Calculations on the NdCuS2 (001)/MgCl2 (0001) heterojunction with r²SCAN+rVV10 with HSE06 band edges (remark: 4f levels left out) yield a valence band offset Ev(NdCuS2) − Ev(MgCl2) of 3.35 eV and a conduction band offset Ec(NdCuS2) − Ec(MgCl2) of -1.58 eV.
Calculations on copper containing dissolved tungsten with r2SCAN yield a rate of change of γSF with solute content of -0.229 mJ/m² per at.%, a solute-free stacking fault energy of 51.074 mJ/m² and a misfit volume ΔV of 5.811 Å3.
With r²SCAN+rVV10, we obtain for single-layer ZrSe2 on a Zn (10-10) electrode a change in vacuum level upon adsorption of the 2D material of 0.719 eV.
With r²SCAN+rVV10, we obtain for Im-3m Nb(110) on I-42m Cu2ZnSiTe4(001) (remark: this method failed a lab check: work of separation) a work of separation of 2.21 J/m².
With r²SCAN+rVV10 with HSE06 band edges, we obtain for CaF2 (110) covered by SrRuO3 (100) (remark: this method failed a lab check: a barrier's change between two metals on one substrate) a Schottky barrier Φn of 2.31 eV and a Schottky barrier Φp of 7.18 eV.
With r2SCAN, we obtain for the Mo3Si/CdSe (10-10) metal-semiconductor junction an interface energy E_int of 1.60 J/m².
Calculations on a P2O5 gate dielectric on Si with r2SCAN (remark: a learned potential made the glass; this method failed its lab check) yield an insulator mass density ρ of 1.923 g cm⁻³ and an ε_inf (insulator) of 1.993.
With r²SCAN+rVV10, we obtain for Fm-3m NiSi2(111) on Fm-3m Xe(111) a shortest nearest-neighbour distance across the interface of 3.82 Å and an interfacial dipole of 0.22 eV.
Calculations on crystalline Mo3Rh deposited on HfO2 with r²SCAN with HSE06 band edges (remark: a learned potential made the glass; doubtful) yield a Schottky barrier Φp of 3.934 eV.
With r²SCAN+rVV10, we obtain for the NbAs (101)/NdPO4 (010) interface a shortest nearest-neighbour distance across the interface of 2.14 Å and an interfacial dipole of 0.48 eV.
With dielectric-dependent PBE0, we obtain for a Ga0.8Hf0.2O1.37N0.15 gate dielectric on Si (remark: a learned potential made the glass; this method failed its lab check) a calculated Eg,ins of 4.507 eV.
With r²SCAN+rVV10 with HSE06 band edges, we obtain for the SrS (100)/SrAs (10-10) heterojunction a valence band offset Ev(SrS) − Ev(SrAs) of -1.85 eV and a conduction band offset Ec(SrS) − Ec(SrAs) of 1.00 eV.
Calculations on MoO3 (100) covered by Fe (110) with r²SCAN+rVV10 with HSE06 band edges (remark: this method failed a lab check: a barrier's change between two metals on one substrate) yield a Schottky barrier Φn of 0.16 eV and a Schottky barrier Φp of 3.04 eV.
Calculations on Sb(0001) on Nb2O5(100) (B-type pentoxide structure) with r²SCAN+rVV10 with HSE06 band edges yield a Schottky barrier Φn of 0.37 eV.
With r²SCAN+rVV10, we obtain for the HoHg (100)/LaN (100) interface (remark: this method failed a lab check: work of separation) a work of separation of 2.50 J/m².
With r²SCAN+rVV10, we obtain for Pnma BaBr2(101) on P21/c HfO2(10-1) a work of separation of 0.74 J/m², a shortest nearest-neighbour distance across the interface of 2.60 Å and an interfacial dipole of 0.39 eV.
Calculations on the Zn2SnO4 (010) [spinel (110)]/InAs (110) heterojunction with r²SCAN+rVV10 with HSE06 band edges yield a valence band offset Ev(Zn2SnO4) − Ev(InAs) of -2.00 eV and a conduction band offset Ec(Zn2SnO4) − Ec(InAs) of 0.52 eV.
Calculations on SrTa4O11 (11-20) covered by Pt6Si5 (001) with r²SCAN+rVV10 with HSE06 band edges (remark: this method failed a lab check: a barrier's change between two metals on one substrate) yield a Schottky barrier Φn of 0.85 eV and a Schottky barrier Φp of 4.06 eV.
Calculations on the LiO (0001)/SrMg2N2 (0001) interface with r²SCAN+rVV10 yield a work of separation of 1.82 J/m², a shortest nearest-neighbour distance across the interface of 1.60 Å and an interfacial dipole of -1.14 eV.
With r²SCAN with HSE06 band edges, we obtain for PdSi on Cd2SeTe(001) (remark: this method failed a lab check: a barrier's change between two contacts on one III–V crystal; this method failed a lab check: a barrier's change between two nitrides or other such compounds on Si or Ge) a Schottky barrier Φn of 0.05 eV and a Schottky barrier Φp of 1.05 eV.
Calculations on NiSi2(001) contact to Si(001) with antimony substituted for silicon at the interface (1.69×10¹⁴/cm²) with r2SCAN (remark: an idealized interface; this method failed its lab check) yield a segregation energy from bulk Si of -0.21 eV, an energy to transfer the dopant from the NiSi2 interior to the interface of -1.23 eV and a relative solute energy in bulk NiSi2 (solute in bulk Si taken as zero) of 1.02 eV.
Calculations on the MoP (10-10)/hexagonal CdSe (11-20) interface with r²SCAN+rVV10 yield a shortest nearest-neighbour distance across the interface of 2.40 Å and an interfacial dipole of 0.74 eV.
With r2SCAN, we obtain for crystalline Hf3TiN4 deposited on HfO2 (remark: a learned potential made the glass) an electrode work function (WF) after interface cleavage of 4.377 eV and an unrelaxed work of separation of 1.466 J/m².
Calculations on Au (111)/TiO2 (101) (rutile structure) with r²SCAN+rVV10 (remark: this method failed a lab check: a work of adhesion's change between two substrates) yield a work of separation of 0.64 J/m², a metal–substrate work of adhesion Wa (not exceeding 2σ_metal) of 0.64 J/m² and an equilibrium contact angle of 119 °. In experiments on Au on TiO2, the work of adhesion is 0.54 J/m² ((110) face, solid metal particles, ultrahigh vacuum, GISAXS particle shape).
Calculations on Si(001)/Ti5Si3(10-11) heterointerface with As atoms occupying Si sites (1.69×10¹⁴/cm²) with HSE06 (remark: another sort of site lies lower; an idealized interface; the same calculation in r2SCAN failed its lab check) yield a ΔΦBn (doped − undoped) of -0.02 eV.
Calculations on the ScRh3 (100)/NdN (100) interface with r²SCAN+rVV10 yield a shortest nearest-neighbour distance across the interface of 2.09 Å and an interfacial dipole of 1.97 eV.
Calculations on crystalline AuMo deposited on HfO2, with 7 O/nm² at the interface with r²SCAN with HSE06 band edges (remark: a learned potential made the glass; doubtful) yield a Schottky barrier Φp of 2.801 eV.
Calculations on Pt3Ru on amorphous ZrO2 with r2SCAN (remark: a learned potential made the glass) yield an electrode work function (WF) after interface cleavage of 5.171 eV and an unrelaxed work of separation of 1.719 J/m².
Calculations on the TaNi2/Ge (110) metal-semiconductor junction with r2SCAN yield an interface energy E_int of 0.94 J/m².
Calculations on an interstitial Cl atom at the GeO2-on-Ge(001) interface (1.55×10¹⁴/cm²) with HSE06 (remark: another sort of site lies lower; a nearly equal site gives another shift; includes band bending; an idealized interface; this method failed its lab check) yield a ΔV_dopant (electron energy, GeO2 − Ge) of 0.33 eV.
With r²SCAN+rVV10, we obtain for the Rh2P (111)/InSe (0001) (P-6m2) interface (remark: this method failed a lab check: work of separation) a work of separation of 1.02 J/m².
Calculations on the TiRe/AlN (10-10) metal-semiconductor junction with r2SCAN yield an interface energy E_int of 2.00 J/m².